Simulation summary

With PBEsol on r²SCAN+rVV10 geometries, we obtain for a short-circuited Au(111)/Hf0.5Zr0.5O2(001)/Au(111) capacitor with a polar Pca2_1 film (8 cation planes thick, ordered alloy, fcc Au strained to fit the film, abrupt single-domain model, polarization counted from cubic fluorite) (remark: the same calculation in HSE06 missed its lab check; an electrode reconstructed) an electron barrier (interface that the polarization points away from) of 2.59 eV, an electron barrier (interface that the polarization points toward) of 2.55 eV, a hole barrier (interface that the polarization points away from) of 1.51 eV and a hole barrier (interface that the polarization points toward) of 1.56 eV.
With HSE06 ΔSCF on r²SCAN geometries, we obtain for the O atom (of those within 4 Å) whose 1s level changes most at an O vacancy holding one H (charge -1; with two electrons trapped on metals) in amorphous In-Ga oxide (In:Ga = 1:5) (remark: not checked against measurements; a learned potential made the glass; some sites include a lasting rearrangement of the glass; most sites are probably less stable than at charge +1) a scatter (1σ) of the core-level O 1s binding-energy shift (over 6 sites) of 0.48 eV.
Calculations on CH3F/ε-TaN(10-11) (N-terminated surface) with r²SCAN+rVV10//rev-vdW-DF2 (remark: the same calculation in rev-vdW-DF2 missed its lab check on binding energies) yield a harmonic free energy of adsorption at 10 Pa (200 °C) of 0.13 eV, a harmonic free energy of adsorption at 10 Pa (300 °C) of 0.35 eV and a harmonic free energy of adsorption at 10 Pa (400 °C) of 0.56 eV.
With HSE06 on r²SCAN+rVV10 geometries, we obtain for polar orthorhombic (Pca21) ZrO2 with Co on 6.25% of the cation sites and compensating vacancies on 3.12% of the O sites (stress-free, one quasi-random Zr30Co2O62 cell, uniform polarization reversal with the polar and spacer layers swapping roles) (remark: not checked against measurements) a switching barrier of 45.6 meV per formula unit.
With r²SCAN+rVV10//rev-vdW-DF2, we obtain for CF3C(O)O* → CF3* + CO2* on Rh(111) (remark: not checked against measurements; the slab's lower magnetic state isn't used) a reaction energy (each species adsorbed separately) of 0.22 eV.
Calculations on a Ga atom (bonded to 4 O; 3.03 Å from the defect) at interstitial H (charge -1; as a hydroxyl; nearest metals Zn at 2.6 Å, In at 2.7 Å, In at 2.7 Å, Ga at 3.0 Å and Ga at 3.3 Å) in InGaZnO4 (amorphous, low density, 5.24 g/cm³) with HSE06 on r²SCAN geometries (remark: such values missed their lab check; a learned potential made the glass; metals trap two of the electrons, and in HSE06 such forms are almost never as stable as charge +1; includes a lasting rearrangement of the glass) yield a quadrupole coupling C_Q of ⁷¹Ga of 22.3 MHz.
With ωB97X-D3(BJ), we obtain for the gas-phase protolysis Rh(C2H4)2Cp + HCOOH → Rh(C2H4)2(HCOO) + CpH a Rh-O distance (new bond in the first product) of 2.14 Å, a Rh-O Mayer bond order (new bond in the first product) of 0.79, a Hirshfeld charge on the Rh in the first product of 0.39 e, a H-C distance (new bond in the second product) of 1.11 Å and a H-C Mayer bond order (new bond in the second product) of 0.92.
With HSE06-D3(BJ)//r²SCAN+rVV10, we obtain for the reaction Ru(dmpd)2 → C14H21Ru* + H* (by C-H scission; Ru(dmpd)2 = bis(2,4-dimethylpentadienyl)ruthenium) on OH-terminated a-MoO3 (4.1 OH/nm²) as a model for molybdenum native oxide (1.46 nm² cell) (remark: r2SCAN+rVV10 missed its lab check on barriers; a structure isn't fully relaxed; from a constrained structure, not a true saddle; includes a surface proton's move; its electronic state is in doubt; one patch of a glass that a learned potential made) an activation barrier (from the adsorbed state) of 1.70 eV.
With HISS, we obtain for vacant O site in amorphous In–Ga oxide (In:Ga = 3:1) (180-atom sample no. 7) (remark: a learned potential made the glass; not checked against measurements) a long-range migration barrier from the deepest site (charge +2) of 1.72 eV.
With LC-ωPBE-D3(BJ)/SMD//B3LYP-D4, we obtain for the wet-etch reaction in which HF in water breaks the Si-Si bond of silicon modeled as a Si(SiH3)F2-SiH3 cluster (1 further explicit water, etchant at 1 mol/L, direct path with no adduct) (remark: this method missed its lab check) a Gibbs energy barrier at 25 °C (largest rise from the reactants or any minimum reached first) of 129.1 kJ/mol and a log10 of the Eyring rate per bond in s⁻¹ (25 °C, 1 mol/L of etchant) of -9.8.
Calculations on Ti on Ga's site in CuAu-I ordered InGaAs2 in P-4m2 (In and Ga in alternate (001) planes (the real alloy is mostly random), charge +1, atom: Ga with 4 As at 2.46 to 2.51 Å, 4.2 Å from the defect) with HSE06 ΔSCF on r²SCAN geometries (remark: such values missed their lab check, which had only other elements; one k-point can split like atoms by about 0.3 eV) yield a core-level Ga 2p binding-energy shift (relative to the perfect crystal) of 0.23 eV.
Calculations on bis(ethylcyclopentadienyl)ruthenium adsorbed on a full inhibitor layer of (dimethylamino)trimethylsilane (bound by SiMe3(NMe2) → SiC5H14N* + ½ H2; 2.0 per nm²) on bare W(110) slab (1.48 nm² cell, gas at 10 Pa) with transition-state theory on rev-vdW-DF2//r²SCAN+rVV10 (remark: not checked against measurements; with estimated vibrations) yield a log10 of the equilibrium fractional coverage by the intact molecule, ignoring reactions (250 °C) of -9.6.
With LAK with a full core hole on r²SCAN geometries, we obtain for an O atom (neighbours Zn at 1.98 Å (which has 4 O), In at 2.08 Å (5 O), In at 2.12 Å (5 O)) in amorphous mixed oxide of indium, gallium and zinc in the atomic proportions 5:1:3 (defect-free, quenched sample 4, 1 eV broadening, energy scale calibrated to ZnO's measured peak) (remark: not checked against measurements; a learned potential made the glass) a peak cross-section of the O K-edge absorption (1st of 4 peaks) of 0.88 Mb, a peak cross-section of the O K-edge absorption (2nd of 4 peaks) of 0.82 Mb, a peak cross-section of the O K-edge absorption (3rd of 4 peaks) of 0.63 Mb and a peak cross-section of the O K-edge absorption (4th of 4 peaks) of 0.40 Mb.
With r²SCAN+rVV10, we obtain for the band of the rock of SiH3 bonded to Ge (4 modes per cell) at the reacting site after the step Si2H6(g) → SiH3* + SiH3* (at the two atoms of one dimer (bare Ge and bare Ge)) on otherwise H-covered Ge(001)-2×1 (2.6 nm² cell) (remark: the product may have lower forms) a harmonic wavenumber (intensity-weighted mean) of 505 cm-1 and a harmonic wavenumber with D in place of H of 377 cm-1.
Calculations on the gas-phase dissociative electron attachment e⁻ + InMe2(O2CH) → InMe2⁻ + O2CH with CCSD(T)//ωB97X-D3(BJ) (remark: not checked against measurements) yield a thermochemical threshold energy at 0 K of 3.53 eV.
With PBEsol, we obtain for the 180° domain wall on (110) in polar orthorhombic (Pca21) Hf0.5Zr0.5O2 (a twin that exchanges a and b, by the operation (b,-a,-c), cations ordered in planes that alternate along c) (remark: not checked against measurements) a change in polarization across the wall (with oxygen staying in its cation tetrahedron) of 108.8 μC/cm².